Simulation summary

According to r²SCAN+U, Ba3CoSn2O9 (P-3m1) has a Ba 5p orbital occupancy per atom of 5.9, a barycentre of the filled part of the Ba 5p band referenced to the valence band edge E$_v$ of -10.26 eV, a Co 3d orbital occupancy per atom of 6.6, a barycentre of the filled part of the Co 3d band referenced to the valence band edge E$_v$ of -5.80 eV, a Sn 5s orbital occupancy per atom of 0.6 and a barycentre of the filled part of the Sn 5s band referenced to the valence band edge E$_v$ of -6.78 eV.
According to DFT (r2SCAN), intermetallic MnRh$_2$Al$_3$ (P4/mmm, No. 123) has a Mn 3d orbital occupancy per atom of 5.9, an E$_F$-referenced center of mass of the occupied Mn 3d partial DOS of -2.32 eV, a Rh 4d orbital occupancy per atom of 8.5, an E$_F$-referenced center of mass of the occupied Rh 4d partial DOS of -3.32 eV, an Al 3p orbital occupancy per atom of 2.2 and an E$_F$-referenced center of mass of the occupied Al 3p partial DOS of -4.30 eV.
At the DFT (r2SCAN) level, intermetallic BaNiSn$_2$ (R-3m, No. 166) shows a Sn 5p orbital occupancy per atom of 3.1 and an E$_F$-referenced center of mass of the occupied Sn 5p partial DOS of -2.65 eV.
At the r²SCAN+rVV10 level, lanthanum gold selenide (LaAuSe$_2$) (Pbcm, No. 57) shows a La 5d orbital occupancy per atom of 1.8, a La 4f orbital occupancy per atom of 0.2, a barycentre of the filled part of the La 4f band referenced to the valence band edge E$_v$ of -1.47 eV, an Au 5d orbital occupancy per atom of 9.6, a barycentre of the filled part of the Au 5d band referenced to the valence band edge E$_v$ of -3.72 eV and a Se 4p orbital occupancy per atom of 4.6.
At the DFT (r2SCAN) level, kyanite-type Al$_2$GeO$_5$ (P-1, No. 2) shows an Al 3p orbital occupancy per atom of 0.7, a barycentre of the filled part of the Al 3p band referenced to the valence band edge E$_v$ of -3.86 eV, a Ge 4s orbital occupancy per atom of 0.6, a barycentre of the filled part of the Ge 4s band referenced to the valence band edge E$_v$ of -7.66 eV, a Ge 4p orbital occupancy per atom of 1.0 and a barycentre of the filled part of the Ge 4p band referenced to the valence band edge E$_v$ of -4.51 eV.
According to r²SCAN+rVV10, rhombohedral Ac₂RhCl (R3̄m) has a Cl 3p orbital occupancy per atom of 5.4 and an E$_F$-referenced center of mass of the occupied Cl 3p partial DOS of -6.30 eV.
According to r²SCAN+rVV10, MgAu4Bi5 (C2/m) has an Au 5d orbital occupancy per atom of 9.7, an E$_F$-referenced center of mass of the occupied Au 5d partial DOS of -4.92 eV, a Bi 6s orbital occupancy per atom of 1.9, an E$_F$-referenced center of mass of the occupied Bi 6s partial DOS of -11.02 eV, a Bi 6p orbital occupancy per atom of 3.3 and an E$_F$-referenced center of mass of the occupied Bi 6p partial DOS of -3.02 eV.
At the DFT (r2SCAN) level, intermetallic Ca$_3$MgSn$_{12}$ (P4/mmm, No. 123) shows a Sn 5s orbital occupancy per atom of 1.7, an E$_F$-referenced center of mass of the occupied Sn 5s partial DOS of -6.85 eV, a Sn 5p orbital occupancy per atom of 2.7 and an E$_F$-referenced center of mass of the occupied Sn 5p partial DOS of -3.00 eV.
At the r²SCAN+rVV10 level, francium protactinium selenide (Fr$_3$PaSe$_8$) (I-42m, No. 121) shows a Pa 6d orbital occupancy per atom of 2.8, a Pa 5f orbital occupancy per atom of 1.7, a barycentre of the filled part of the Pa 5f band referenced to the valence band edge E$_v$ of -1.33 eV, a Se 4p orbital occupancy per atom of 4.4 and a barycentre of the filled part of the Se 4p band referenced to the valence band edge E$_v$ of -2.34 eV.
At the DFT (r2SCAN) level, Zr2AgSn (P4/mmm) shows a Zr 4d orbital occupancy per atom of 3.2, an E$_F$-referenced center of mass of the occupied Zr 4d partial DOS of -1.62 eV, an Ag 4d orbital occupancy per atom of 9.7, an E$_F$-referenced center of mass of the occupied Ag 4d partial DOS of -5.14 eV, a Sn 5s orbital occupancy per atom of 1.4 and an E$_F$-referenced center of mass of the occupied Sn 5s partial DOS of -8.03 eV.
According to DFT (r2SCAN), calcium zinc fluoride (CaZnF$_5$) (C2/c, No. 15) has a Zn 3d orbital occupancy per atom of 9.6, an E$_F$-referenced center of mass of the occupied Zn 3d partial DOS of -4.76 eV, a F 2p orbital occupancy per atom of 5.7 and an E$_F$-referenced center of mass of the occupied F 2p partial DOS of -1.92 eV.
At the DFT (r2SCAN) level, barium cobalt ruthenium germanide (BaCoRuGe$_2$) (I-4m2, No. 119) shows a Ba 5p orbital occupancy per atom of 6.0, an E$_F$-referenced center of mass of the occupied Ba 5p partial DOS of -13.38 eV, a Co 3d orbital occupancy per atom of 8.0, an E$_F$-referenced center of mass of the occupied Co 3d partial DOS of -1.39 eV, a Ru 4d orbital occupancy per atom of 7.6 and an E$_F$-referenced center of mass of the occupied Ru 4d partial DOS of -2.30 eV.
At the DFT (r2SCAN) level, Sc$_7$SbS$_5$ (Cmcm, No. 63) shows a S 3p orbital occupancy per atom of 4.8 and an E$_F$-referenced center of mass of the occupied S 3p partial DOS of -5.52 eV.
According to DFT (r2SCAN), intermetallic Hf$_2$AgZn$_6$ (P6/mmm, No. 191) has a Hf 5d orbital occupancy per atom of 3.8, an E$_F$-referenced center of mass of the occupied Hf 5d partial DOS of -2.06 eV, an Ag 4d orbital occupancy per atom of 9.9, an E$_F$-referenced center of mass of the occupied Ag 4d partial DOS of -5.02 eV, a Zn 3d orbital occupancy per atom of 9.9 and an E$_F$-referenced center of mass of the occupied Zn 3d partial DOS of -7.47 eV.
According to DFT (r2SCAN), Sc6Rh5Au (Cmmm) has a Sc 3d orbital occupancy per atom of 1.8, an E$_F$-referenced center of mass of the occupied Sc 3d partial DOS of -2.68 eV, a Rh 4d orbital occupancy per atom of 8.4, an E$_F$-referenced center of mass of the occupied Rh 4d partial DOS of -2.91 eV, an Au 5d orbital occupancy per atom of 9.5 and an E$_F$-referenced center of mass of the occupied Au 5d partial DOS of -5.79 eV.
At the DFT (r2SCAN) level, intermetallic La$_6$NiIr$_2$Pt (R3, No. 146) shows an Ir 5d orbital occupancy per atom of 8.0, an E$_F$-referenced center of mass of the occupied Ir 5d partial DOS of -2.71 eV, a Pt 5d orbital occupancy per atom of 8.9 and an E$_F$-referenced center of mass of the occupied Pt 5d partial DOS of -3.77 eV.
At the DFT (r2SCAN) level, intermetallic Zr$_8$FeGa$_2$ (C2/m, No. 12) shows a Ga 4p orbital occupancy per atom of 2.5 and an E$_F$-referenced center of mass of the occupied Ga 4p partial DOS of -2.15 eV.
According to DFT (r2SCAN), Zr2TiSe4 (C2/m) has a Zr 4d orbital occupancy per atom of 3.0, a Ti 3d orbital occupancy per atom of 2.8, an E$_F$-referenced center of mass of the occupied Ti 3d partial DOS of -2.08 eV, a Se 4p orbital occupancy per atom of 4.6 and an E$_F$-referenced center of mass of the occupied Se 4p partial DOS of -4.22 eV.
According to DFT (r2SCAN), scandium nitride (Sc$_6$N$_5$) (C2/m, No. 12) has a Sc 3d orbital occupancy per atom of 1.5, an E$_F$-referenced center of mass of the occupied Sc 3d partial DOS of -3.31 eV, a N 2p orbital occupancy per atom of 4.3 and an E$_F$-referenced center of mass of the occupied N 2p partial DOS of -3.93 eV.
At the DFT (r2SCAN) level, intermetallic V$_2$Pd$_8$Ga (C2/m, No. 12) shows a Ga 4p orbital occupancy per atom of 2.1 and an E$_F$-referenced center of mass of the occupied Ga 4p partial DOS of -3.75 eV.
At the DFT (r2SCAN) level, RbLaGe(CN$_2$)$_4$ (I-4, No. 82) shows a Rb 4p orbital occupancy per atom of 6.0, a barycentre of the filled part of the Rb 4p band referenced to the valence band edge E$_v$ of -9.88 eV, a La 5d orbital occupancy per atom of 1.2, a barycentre of the filled part of the La 5d band referenced to the valence band edge E$_v$ of -3.60 eV, a La 4f orbital occupancy per atom of 0.2 and a barycentre of the filled part of the La 4f band referenced to the valence band edge E$_v$ of -2.35 eV.
According to r²SCAN+U+rVV10, Ca$_3$Fe$_2$O$_5$Cl$_2$ (I4/mmm, No. 139) has a Fe 3d orbital occupancy per atom of 5.7, a barycentre of the filled part of the Fe 3d band referenced to the valence band edge E$_v$ of -5.49 eV, an O 2p orbital occupancy per atom of 5.3, a barycentre of the filled part of the O 2p band referenced to the valence band edge E$_v$ of -2.83 eV, a Cl 3p orbital occupancy per atom of 5.7 and a barycentre of the filled part of the Cl 3p band referenced to the valence band edge E$_v$ of -3.20 eV.
At the DFT (r2SCAN) level, intermetallic Sc$_2$MoAg (P4/mmm, No. 123) shows a Sc 3d orbital occupancy per atom of 1.9, an E$_F$-referenced center of mass of the occupied Sc 3d partial DOS of -1.30 eV, a Mo 4d orbital occupancy per atom of 5.6, an E$_F$-referenced center of mass of the occupied Mo 4d partial DOS of -1.25 eV, an Ag 4d orbital occupancy per atom of 9.8 and an E$_F$-referenced center of mass of the occupied Ag 4d partial DOS of -5.27 eV.
According to DFT (r2SCAN), intermetallic ZrRuGa$_2$ (P2$_1$/m, No. 11) has a Zr 4d orbital occupancy per atom of 2.9, an E$_F$-referenced center of mass of the occupied Zr 4d partial DOS of -2.53 eV, a Ru 4d orbital occupancy per atom of 7.4, an E$_F$-referenced center of mass of the occupied Ru 4d partial DOS of -2.49 eV, a Ga 4s orbital occupancy per atom of 1.0 and an E$_F$-referenced center of mass of the occupied Ga 4s partial DOS of -7.28 eV.